Calculated properties

When P on Ga's site in Ga3AlP4 in I-42m (site 2a at 0 0 0) is calculated with r²SCAN with HSE06 band edges, the zero-phonon transition energy for electron capture by the q = +2 defect is 1.27 eV, the relaxation energy for electron capture in charge state +2 is 0.31 eV, the mean phonon energy ħω for electron capture at q = +2 is 37 meV, the lower bound to the Huang-Rhys S factor for electron capture at a centre in charge state +2 is 8.5, the classical barrier for nonradiative electron capture in the +2 charge state is 0.73 eV and the PL band maximum ħω_max for radiative capture of a CBM electron in charge state +2 is 0.96 eV. We ran r²SCAN with HSE06 band edges on the O self-interstitial in scheelite-type SrMoO$_{4}$ in I4$_{1}$/a, #88 (remark: further charges may be stable) and found that its ZPL position for hole capture by a center of charge -1 is 3.22 eV, its reorganisation energy λ for hole capture by a centre of charge -1 is 2.12 eV, its luminescence band maximum for radiative capture of a hole by the defect with charge -1 is 1.10 eV and its emission linewidth at room temperature for hole capture by the -1 charge state is 0.82 eV.